DFT results

Calculations on LuAlTeO6 (space group P312, #149) (temperature: 300) with Boltzmann equation in PET-MAD, on a structure that the potential relaxed and DFT didn't yield a relative coherence contribution to the lattice thermal conductivity at 300 K (BTE, machine-learned potential) of 1 %, a Γ_4ph/Γ_total of heat-carrying modes (300 K, BTE, ML potential) of 5 % and a Λ_50 at 300 K (phonon BTE, MLIP) of 50.7 nm.

Calculations on CeThRh2Sb2 (space group P-4m2) (temperature: 300) with Boltzmann equation in PET-OMat, on a structure that the potential relaxed and DFT didn't yield a relative coherence contribution to the lattice thermal conductivity at 300 K (BTE, machine-learned potential) of 6 %, a Γ_4ph/Γ_total of heat-carrying modes (300 K, BTE, ML potential) of 16 % and a Λ_50 at 300 K (phonon BTE, MLIP) of 10.5 nm.

Calculations on alpha-zinc chloride (temperature: 300) with Boltzmann equation in PET-MAD, on a structure that the potential relaxed and DFT didn't yield a relative coherence contribution to the lattice thermal conductivity at 300 K (BTE, machine-learned potential) of 14 %, a Γ_4ph/Γ_total of heat-carrying modes (300 K, BTE, ML potential) of 27 % and a Λ_50 at 300 K (phonon BTE, MLIP) of 6.4 nm.

Calculations on Si3P2 (space group C2/m, #12) (temperature: 300) with Boltzmann equation in PET-MAD, on a structure that the potential relaxed and DFT didn't yield a relative coherence contribution to the lattice thermal conductivity at 300 K (BTE, machine-learned potential) of 0.0 %, a Γ_4ph/Γ_total of heat-carrying modes (300 K, BTE, ML potential) of 6 % and a Λ_50 at 300 K (phonon BTE, MLIP) of 192.0 nm.

Calculations on Sc2O3 (scandium oxide) (space group R-3c, #167) (temperature: 300) with Boltzmann equation in PET-MAD, on a structure that the potential relaxed and DFT didn't yield a relative coherence contribution to the lattice thermal conductivity at 300 K (BTE, machine-learned potential) of 4 %, a Γ_4ph/Γ_total of heat-carrying modes (300 K, BTE, ML potential) of 4 % and a Λ_50 at 300 K (phonon BTE, MLIP) of 44.2 nm.

Calculations on MgScBO4 (space group P2_1/m, #11) (temperature: 300) with Boltzmann equation in PET-MAD, on a structure that the potential relaxed and DFT didn't yield a relative coherence contribution to the lattice thermal conductivity at 300 K (BTE, machine-learned potential) of 9 %, a Γ_4ph/Γ_total of heat-carrying modes (300 K, BTE, ML potential) of 13 % and a Λ_50 at 300 K (phonon BTE, MLIP) of 9.4 nm.

With Boltzmann equation in PET-MAD, on a structure that the potential relaxed and DFT didn't, we obtain for Zn2Pt3O8 (space group R-3m) (temperature: 300) a relative coherence contribution to the lattice thermal conductivity at 300 K (BTE, machine-learned potential) of 1 %, a Γ_4ph/Γ_total of heat-carrying modes (300 K, BTE, ML potential) of 8 % and a Λ_50 at 300 K (phonon BTE, MLIP) of 187.9 nm.

With Boltzmann equation in PET-MAD, on a structure that the potential relaxed and DFT didn't, we obtain for t-lanthanum vanadate (temperature: 300) a relative coherence contribution to the lattice thermal conductivity at 300 K (BTE, machine-learned potential) of 5 %, a Γ_4ph/Γ_total of heat-carrying modes (300 K, BTE, ML potential) of 12 % and a Λ_50 at 300 K (phonon BTE, MLIP) of 24.6 nm.

Calculations on Y4O5S (space group P-3m1, #164) (temperature: 300) with Boltzmann equation in PET-MAD, on a structure that the potential relaxed and DFT didn't yield a relative coherence contribution to the lattice thermal conductivity at 300 K (BTE, machine-learned potential) of 8 %, a Γ_4ph/Γ_total of heat-carrying modes (300 K, BTE, ML potential) of 9 % and a Λ_50 at 300 K (phonon BTE, MLIP) of 11.7 nm.

With Boltzmann equation in PET-MAD, on a structure that the potential relaxed and DFT didn't, we obtain for Ba2GeO4 (barium orthogermanate) (space group C2/m, #12) (temperature: 300) a relative coherence contribution to the lattice thermal conductivity at 300 K (BTE, machine-learned potential) of 18 %, a Γ_4ph/Γ_total of heat-carrying modes (300 K, BTE, ML potential) of 12 % and a Λ_50 at 300 K (phonon BTE, MLIP) of 5.8 nm.

Calculations on DyYO2Se (space group P-3m1, #164) (temperature: 300) with Boltzmann equation in PET-OMat, on a structure that the potential relaxed and DFT didn't yield a relative coherence contribution to the lattice thermal conductivity at 300 K (BTE, machine-learned potential) of 2 %, a Γ_4ph/Γ_total of heat-carrying modes (300 K, BTE, ML potential) of 6 % and a Λ_50 at 300 K (phonon BTE, MLIP) of 30.8 nm.

Calculations on Li2ZnTiO4 (space group I-4, #82) (temperature: 300) with Boltzmann equation in PET-MAD, on a structure that the potential relaxed and DFT didn't yield a relative coherence contribution to the lattice thermal conductivity at 300 K (BTE, machine-learned potential) of 1 %, a Γ_4ph/Γ_total of heat-carrying modes (300 K, BTE, ML potential) of 6 % and a Λ_50 at 300 K (phonon BTE, MLIP) of 43.9 nm.

Calculations on Na2InReO6 (space group P2_1/c, #14) (temperature: 300) with Boltzmann equation in PET-MAD, on a structure that the potential relaxed and DFT didn't yield a relative coherence contribution to the lattice thermal conductivity at 300 K (BTE, machine-learned potential) of 16 %, a Γ_4ph/Γ_total of heat-carrying modes (300 K, BTE, ML potential) of 10 % and a Λ_50 at 300 K (phonon BTE, MLIP) of 10.3 nm.

Calculations on LiBaRhS3 (space group Cmcm, #63) (temperature: 300) with Boltzmann equation in PET-MAD, on a structure that the potential relaxed and DFT didn't yield a relative coherence contribution to the lattice thermal conductivity at 300 K (BTE, machine-learned potential) of 2 %, a Γ_4ph/Γ_total of heat-carrying modes (300 K, BTE, ML potential) of 6 % and a Λ_50 at 300 K (phonon BTE, MLIP) of 50.5 nm.

With Boltzmann equation in PET-MAD, on a structure that the potential relaxed and DFT didn't, we obtain for La2ThO5 (space group R-3m, #166) (temperature: 300) a relative coherence contribution to the lattice thermal conductivity at 300 K (BTE, machine-learned potential) of 12 %, a Γ_4ph/Γ_total of heat-carrying modes (300 K, BTE, ML potential) of 11 % and a Λ_50 at 300 K (phonon BTE, MLIP) of 8.0 nm.

Calculations on PtO2 (platinum dioxide) (space group C2/m, #12) (temperature: 300) with Boltzmann equation in PET-MAD, on a structure that the potential relaxed and DFT didn't yield a relative coherence contribution to the lattice thermal conductivity at 300 K (BTE, machine-learned potential) of 0.0 %, a Γ_4ph/Γ_total of heat-carrying modes (300 K, BTE, ML potential) of 3 % and a Λ_50 at 300 K (phonon BTE, MLIP) of 123.9 nm.

With Boltzmann equation in PET-MAD, on a structure that the potential relaxed and DFT didn't, we obtain for Ca7SCl12 (space group R-3, #148) (temperature: 300) a relative coherence contribution to the lattice thermal conductivity at 300 K (BTE, machine-learned potential) of 19 %, a Γ_4ph/Γ_total of heat-carrying modes (300 K, BTE, ML potential) of 15 % and a Λ_50 at 300 K (phonon BTE, MLIP) of 23.2 nm.

Calculations on BaPtI6 (space group C2/c, #15) (temperature: 300) with Boltzmann equation in PET-OMAD, on a structure that the potential relaxed and DFT didn't yield a relative coherence contribution to the lattice thermal conductivity at 300 K (BTE, machine-learned potential) of 31 %, a Γ_4ph/Γ_total of heat-carrying modes (300 K, BTE, ML potential) of 14 % and a Λ_50 at 300 K (phonon BTE, MLIP) of 8.5 nm.

Calculations on Rb2GeS3 (space group C2/m, #12) (temperature: 300) with Boltzmann equation in PET-MAD, on a structure that the potential relaxed and DFT didn't yield a relative coherence contribution to the lattice thermal conductivity at 300 K (BTE, machine-learned potential) of 26 %, a Γ_4ph/Γ_total of heat-carrying modes (300 K, BTE, ML potential) of 17 % and a Λ_50 at 300 K (phonon BTE, MLIP) of 5.3 nm.

Calculations on arsenopyrite-type RuSbTe (space group P2_1/c, #14) (temperature: 300) with Boltzmann equation in PET-MAD, on a structure that the potential relaxed and DFT didn't yield a relative coherence contribution to the lattice thermal conductivity at 300 K (BTE, machine-learned potential) of 0.0 %, a Γ_4ph/Γ_total of heat-carrying modes (300 K, BTE, ML potential) of 3 % and a Λ_50 at 300 K (phonon BTE, MLIP) of 100.3 nm.

Calculations on Ba2CdAs2 (space group Cmc2_1, #36) (temperature: 300) with Boltzmann equation in PET-MAD, on a structure that the potential relaxed and DFT didn't yield a relative coherence contribution to the lattice thermal conductivity at 300 K (BTE, machine-learned potential) of 10 %, a Γ_4ph/Γ_total of heat-carrying modes (300 K, BTE, ML potential) of 7 % and a Λ_50 at 300 K (phonon BTE, MLIP) of 21.5 nm.

With Boltzmann equation in PET-MAD, on a structure that the potential relaxed and DFT didn't, we obtain for KAlSiS4 (space group I222, #23) (temperature: 300) a relative coherence contribution to the lattice thermal conductivity at 300 K (BTE, machine-learned potential) of 5 %, a Γ_4ph/Γ_total of heat-carrying modes (300 K, BTE, ML potential) of 17 % and a Λ_50 at 300 K (phonon BTE, MLIP) of 9.3 nm.

Calculations on LiCdScF6 (space group P-31c, #163) (temperature: 300) with Boltzmann equation in PET-MAD, on a structure that the potential relaxed and DFT didn't yield a relative coherence contribution to the lattice thermal conductivity at 300 K (BTE, machine-learned potential) of 24 %, a Γ_4ph/Γ_total of heat-carrying modes (300 K, BTE, ML potential) of 10 % and a Λ_50 at 300 K (phonon BTE, MLIP) of 8.3 nm.

Calculations on SrAs (space group P-62m, #189) (temperature: 300, grain: 50) with Boltzmann equation in PET-MAD, on a structure that the potential relaxed and DFT didn't yield a relative coherence contribution to the lattice thermal conductivity at 300 K (BTE, machine-learned potential) of 7 %, a Γ_4ph/Γ_total of heat-carrying modes (300 K, BTE, ML potential) of 7 %, a Λ_50 at 300 K (phonon BTE, MLIP) of 21.5 nm and an average lattice thermal conductivity at 300 K for a grain size of 50 nm (BTE, machine-learning potential) of 2.21 W/mK.

Calculations on BaPtO2 (space group Cmcm, #63) (temperature: 300) with Boltzmann equation in PET-OMAD, on a structure that the potential relaxed and DFT didn't yield a relative coherence contribution to the lattice thermal conductivity at 300 K (BTE, machine-learned potential) of 3 %, a Γ_4ph/Γ_total of heat-carrying modes (300 K, BTE, ML potential) of 8 % and a Λ_50 at 300 K (phonon BTE, MLIP) of 13.0 nm.

With Boltzmann equation in PET-MAD, on a structure that the potential relaxed and DFT didn't, we obtain for BaZrTe3 (space group Pnma, #62) (temperature: 300) a relative coherence contribution to the lattice thermal conductivity at 300 K (BTE, machine-learned potential) of 32 %, a Γ_4ph/Γ_total of heat-carrying modes (300 K, BTE, ML potential) of 11 % and a Λ_50 at 300 K (phonon BTE, MLIP) of 3.5 nm.

With Boltzmann equation in PET-MAD, on a structure that the potential relaxed and DFT didn't, we obtain for KSb (space group I4_1/a, #88) (temperature: 300) a relative coherence contribution to the lattice thermal conductivity at 300 K (BTE, machine-learned potential) of 18 %, a Γ_4ph/Γ_total of heat-carrying modes (300 K, BTE, ML potential) of 12 % and a Λ_50 at 300 K (phonon BTE, MLIP) of 15.6 nm.

Calculations on rhombohedral lanthanum aluminate (space group R-3c, #167) (temperature: 300, grain: 20) with Boltzmann equation in PET-MAD, on a structure that the potential relaxed and DFT didn't yield a relative coherence contribution to the lattice thermal conductivity at 300 K (BTE, machine-learned potential) of 7 %, a Γ_4ph/Γ_total of heat-carrying modes (300 K, BTE, ML potential) of 7 %, a Λ_50 at 300 K (phonon BTE, MLIP) of 5.0 nm and an average lattice thermal conductivity at 300 K for a grain size of 20 nm (BTE, machine-learning potential) of 7.52 W/mK.

With Boltzmann equation in PET-MAD, on a structure that the potential relaxed and DFT didn't, we obtain for Ga3AsS3 (space group Pmm2) (temperature: 300) a relative coherence contribution to the lattice thermal conductivity at 300 K (BTE, machine-learned potential) of 1 %, a Γ_4ph/Γ_total of heat-carrying modes (300 K, BTE, ML potential) of 11 % and a Λ_50 at 300 K (phonon BTE, MLIP) of 96.0 nm.

With Boltzmann equation in PET-MAD, on a structure that the potential relaxed and DFT didn't, we obtain for Li2SrGeS4 (space group I-42m) (temperature: 300) a relative coherence contribution to the lattice thermal conductivity at 300 K (BTE, machine-learned potential) of 5 %, a Γ_4ph/Γ_total of heat-carrying modes (300 K, BTE, ML potential) of 8 % and a Λ_50 at 300 K (phonon BTE, MLIP) of 18.9 nm.

With Boltzmann equation in PET-MAD, on a structure that the potential relaxed and DFT didn't, we obtain for SrPtF6 (space group R-3, #148) (temperature: 300) a relative coherence contribution to the lattice thermal conductivity at 300 K (BTE, machine-learned potential) of 11 %, a Γ_4ph/Γ_total of heat-carrying modes (300 K, BTE, ML potential) of 18 % and a Λ_50 at 300 K (phonon BTE, MLIP) of 6.0 nm.

Calculations on Sr2LaSbO6 (space group P2_1/c, #14) (temperature: 300) with Boltzmann equation in PET-MAD, on a structure that the potential relaxed and DFT didn't yield a relative coherence contribution to the lattice thermal conductivity at 300 K (BTE, machine-learned potential) of 21 %, a Γ_4ph/Γ_total of heat-carrying modes (300 K, BTE, ML potential) of 8 % and a Λ_50 at 300 K (phonon BTE, MLIP) of 11.0 nm.